We ran r²SCAN+D3(BJ) on C6H9N3S2 (P21) and found that its volume per atom is 11.6 Å3/atom.